First-principles data

Within vdW-DF2, a (001) surface slab of TiC (~11 Å thick, outermost Ti replaced by Nb) is found to have an electron work function of 3.58 eV. Na10In2Se3S5 (P1) was studied in vdW-DF-cx, where its calculated band gap Eg equals 1.79 eV. Within DFT-PBEsol, a neutral barium vacancy defect (Vac_Ba) (site 1 of 3) in Nb2Ba4O9 (P63/m) (30-atom cell, chemical potentials of the pure elements) is found to have a defect formation energy of 9.02 eV. Within DFT-PBEsol, Ge6S2SeTe3 (P1) is found to have a lattice constant a of 4.007 Å, a cell length b of 6.855 Å and a unit cell dimension c of 10.78 Å. La2In9Ga3 (Cm) was studied in revPBE (remark: doubtful), where its DOS within ~0.4 eV of EF equals 0.234 states/eV per atom. Within DFT-PBEsol, a neutral calcium vacancy defect (Vac_Ca) in Ca2Rb2AsSb (P4mm) (+1.5% biaxial strain in the (001) plane, 24-atom supercell) is found to have an average nearest-neighbor outward relaxation at the defect site of 0.122 Å and a maximum displacement of a host atom from its unrelaxed position of 0.579 Å. ZnCd3S2Se2 (Cmm2) was studied in DFT (LDA), where its lattice constant a equals 8.145 Å, its cell length b equals 8.204 Å, its unit cell dimension c equals 5.782 Å, its crystallographic density Dx equals 5.370 g/cm³, its average nearest-neighbor distance ⟨dNN⟩ equals 2.419 Å and its mean separation ⟨d⟩ between sulfur and its 4 closest neighbors equals 2.464 Å. Within r²SCAN+rVV10, the (1 0 0) surface plane of VO2(R) (6.8-Å-thick slab) is found to have a magnetization M of 0.33 Bohr magnetons per atom. Carbon incorporated on the arsenic sublattice (C_As) (site 2 of 2) in Nb4As3P (C2) (substituted fraction x = 1/12) was studied in r²SCAN+SOC (remark: doubtful: it includes the strain energy of another functional's geometry), where its energy of substitution equals 2.12 eV. Heusler GaMnCo2 (Fm-3m) was studied in DFT-PBEsol, where its lattice constant a equals 5.633 Å, its crystallographic density Dx equals 9.011 g/cm³, its average nearest-neighbor distance ⟨dNN⟩ equals 2.439 Å and its shortest nearest-neighbor distance equals 2.439 Å. As measured, GaMnCo2 (Fm-3m) has a = 5.77 Å (L21, 298 K). Within DFT-PBEsol, bismuth incorporated on the tin sublattice (Bi_Sn) (site 1 of 2) in Sn2NiCu3Ag2 (Amm2) (doped with 25% bismuth) is found to have a DOS within ~0.4 eV of EF of 0.375 states/eV per atom. ZnGeO3 (Cm) was studied in DFT-PBE (remark: doubtful), where its DOS within ~0.4 eV of EF equals 0.034 states/eV per atom. Within WC, the (0 1 0) surface plane of cerussite (PbCO3) (Pnma) (10.3-Å-thick slab) is found to have a surface energy γ of 0.54 J/m2. TiHfS2Se2 (P2/m) was studied in PBE+D3(BJ), where its mean interlayer spacing ⟨d⟩ equals 5.851 Å. TlIn (R-3m) was studied in revPBE, where its formation energy equals 0.03 eV per atom. In2AlGaSe2Te2 (Pm) was studied in DFT (LDA) (remark: doubtful: it includes the strain energy of another functional's geometry), where its formation energy equals -0.38 eV per atom. Within LDA+U, Cu8O2SeS (F-43m) is found to have a mh* (harmonic average over directions) of 0.510 m₀. Within DFT-r2SCAN, B4Al4P6SbAs (Imm2) is found to have an excess enthalpy over a mechanical mixture of Amm2 B2Al2P3As and Amm2 B2Al2P3Sb of 3.993 meV atom⁻¹. NiAs-type BiPt was studied in DFT-PBE (remark: doubtful), where its DOS within ~0.4 eV of EF equals 0.566 states/eV per atom. An ultrathin sheet of FeBr3 (R-3) (1-layer) was studied in DFT (LDA), where its magnetization M equals 1.20 Bohr magnetons per atom. Within r²SCAN+D3(BJ), tin incorporated on the antimony sublattice (Sn_Sb) in In3As2Sb (I-4m2) (substituted fraction x = 1/5) (remark: doubtful: it includes the strain energy of another functional's geometry) is found to have an energy of substitution of 1.05 eV. The (001) surface of HfMoSi (Pnma) (16.3 Å film) was studied in DFT-PBE, where its electron work function equals 4.33 eV. half-Heusler CdLiAs(1 1 0) surface (11.2-Å-thick slab) was studied in PBEsol+D3(BJ), where its ionisation energy equals 4.25 eV. BaSrZrO4 (Cmcm) was studied in SevenNet-0 (machine-learned potential), where its formation energy equals -3.08 eV per atom. Within DFT (LDA), Pt6Li6Zn2SnGe (Fmm2) is found to have a mean separation ⟨d⟩ between germanium and its 12 closest neighbors of 2.660 Å. Within HSE06@PBE, SnHfO4(1 1 0) surface (C2/m) (11.3-Å-thick slab) is found to have a calculated band gap Eg of 4.09 eV. Co5NiP3 (Amm2) was studied in LAK (remark: doubtful: it includes the strain energy of another functional's geometry), where its formation energy equals -0.25 eV per atom. A neutral S vacancy (4-fold site) in InScS3 (P63/mmc) (30-atom cell, from the pure elements) was studied in DFT-PBE (remark: doubtful), where its defect formation energy equals 1.88 eV. TaTiS2 (Imm2) was studied in DFT-PBEsol (remark: doubtful: it includes the strain energy of another functional's geometry), where its formation energy equals -1.30 eV per atom. Within DFT-PBEsol, KCsH2F4(1 0 0) surface (I422) (8.9-Å-thick slab) (remark: doubtful: the cells may differ in a second way, such as a distortion that only some of them made, so their differences needn't come from the stated change) is found to have an electron affinity (EA) of 1.16 eV. Within DFT-PBEsol, a (110) surface slab of W (~9 Å thick, outermost W replaced by Ta) is found to have a DOS within ~0.2 eV of EF of 0.606 states/eV per atom. Pb3SSeTe (I4mm) was studied in DFT-PBE, where its mh* (harmonic average over directions) equals 0.146 m₀.